Computed values

Compound & Space group & Theory & Calculated band gap [eV] \\
\hline
trigonal ordered Mg$_{0.125}$Zn$_{0.875}$O & P3m1, #156 & DD-r²SCANH with spin-orbit coupling & 3.76 \\